{"compound": "rhombohedral Ta2Nb2C3", "space_group": "R3m, No. 160", "method": "DFT (PBEsol)", "remark": "without LO-TO splitting", "highest Γ-point phonon frequency [cm⁻¹]": 704}
{"compound": "TiMoCu2", "space_group": "Pmn21", "method": "MACE-MPA-0 (machine-learned potential)", "remark": "without LO-TO splitting", "highest Γ-point phonon frequency [cm⁻¹]": 227}
{"compound": "trigonal ordered InP0.5Sb0.5", "space_group": "P3m1, No. 156", "method": "DFT (PBE)", "remark": "without LO-TO splitting", "highest Γ-point phonon frequency [cm⁻¹]": 277}
{"compound": "tetragonal MnCuCdAl", "space_group": "P4mm, No. 99", "method": "DFT (PBEsol)", "remark": "without LO-TO splitting", "highest Γ-point phonon frequency [cm⁻¹]": 311}
{"compound": "monoclinic Cd3HgS2Se2", "space_group": "Cm, No. 8", "method": "DFT (PBE)", "remark": "without LO-TO splitting", "highest Γ-point phonon frequency [cm⁻¹]": 257}
{"compound": "orthorhombic TiIrSi2", "space_group": "Pmn21, No. 31", "method": "PET-OMat-S (machine-learned potential)", "remark": "without LO-TO splitting", "highest Γ-point phonon frequency [cm⁻¹]": 387}
{"compound": "tetragonal ordered Ta0.5Nb0.5C", "space_group": "P4/mmm, No. 123", "method": "DFT (PBEsol)", "remark": "without LO-TO splitting", "highest Γ-point phonon frequency [cm⁻¹]": 612}
{"compound": "tetragonal Rb2PdAgF6", "space_group": "I4/mmm, No. 139", "method": "DFT (PBEsol)", "remark": "without LO-TO splitting", "highest Γ-point phonon frequency [cm⁻¹]": 479}
{"compound": "rhombohedral RuCuAl4", "space_group": "R-3m, No. 166", "method": "DFT (PBEsol)", "remark": "without LO-TO splitting", "highest Γ-point phonon frequency [cm⁻¹]": 316}
{"compound": "orthorhombic PtNiGeSi", "space_group": "Pmc21, No. 26", "method": "DFT (PBE)", "remark": "without LO-TO splitting", "highest Γ-point phonon frequency [cm⁻¹]": 341}
{"compound": "orthorhombic HfTiN", "space_group": "Cmmm, No. 65", "method": "PET-MAD-S 1.6 (machine-learned potential)", "remark": "without LO-TO splitting", "highest Γ-point phonon frequency [cm⁻¹]": 600}
{"compound": "TiAlN2", "space_group": "P3m1", "method": "DFT (PBEsol)", "remark": "without LO-TO splitting", "highest Γ-point phonon frequency [cm⁻¹]": 672}
{"compound": "orthorhombic TaReS2Te2", "space_group": "Imm2, No. 44", "method": "MACE-MPA-0 (machine-learned potential)", "remark": "without LO-TO splitting", "highest Γ-point phonon frequency [cm⁻¹]": 369}
{"compound": "cubic W4GaS8", "space_group": "F-43m, No. 216", "method": "PET-OMat-S (machine-learned potential)", "remark": "without LO-TO splitting", "highest Γ-point phonon frequency [cm⁻¹]": 428}
{"compound": "monoclinic ZnSnO3", "space_group": "C2/m, No. 12", "method": "SevenNet-l3i5 (machine-learned potential)", "remark": "without LO-TO splitting", "highest Γ-point phonon frequency [cm⁻¹]": 648}
{"compound": "TiVC2", "space_group": "P4/mmm", "method": "DFT (PBEsol)", "remark": "without LO-TO splitting", "highest Γ-point phonon frequency [cm⁻¹]": 690}